Computed values

We ran DFT-PBEsol on neutral In on the Al site in cubic CuInAl4O8 (F-43m, No. 216) (56 atoms per supercell, pure elements as reference) and found that its defect formation energy is 4.18 eV.
We ran rev-vdW-DF2 on a neutral Sr-site vacancy (9-fold site) in tetragonal Sr2Ir2InSi (P4mm, No. 99) (24 atoms per supercell, pure elements as reference) (remark: doubtful: it includes the strain energy of another functional's geometry) and found that its defect formation energy is 1.68 eV.
When a neutral Nb-site vacancy (site 1 of 2) in trigonal HfTa3Nb2N6 (P3m1, No. 156) (48 atoms per supercell, pure elements as reference) is calculated with BEEF-vdW (remark: doubtful: it includes the strain energy of another functional's geometry), the defect formation energy is 1.85 eV.
When a neutral Nb-site vacancy in trigonal TiNbCSn (P-3m1, No. 164) (32 atoms per supercell, pure elements as reference) is calculated with DFT-r2SCAN, the defect formation energy is 2.58 eV.
We ran DFT-HSE06 on a neutral Hf-site vacancy (site 2 of 2) in orthorhombic HfSnO4 (Pmmm, No. 47) (24 atoms per supercell, pure elements as reference) (remark: doubtful: it includes the strain energy of another functional's geometry) and found that its defect formation energy is 19.53 eV.
When a neutral La-site vacancy (14-fold site) in orthorhombic La5SnGe2 (Fmmm, No. 69) (32 atoms per supercell, pure elements as reference) is calculated with PET-OMat-S (machine-learned potential), the defect formation energy is 1.25 eV.
When a neutral Pd-site vacancy (site 3 of 5) in tetragonal Pd12AuIn3 (P4/mmm, No. 123) (32 atoms per supercell, pure elements as reference) is calculated with DFT-r2SCAN, the defect formation energy is 1.10 eV.
When a neutral Ga vacancy (site 3 of 3) in In5Ga3P4As4 (Cm) (32-atom cell, from the pure elements) is calculated with r2SCAN+D3(BJ), the defect formation energy is 3.96 eV.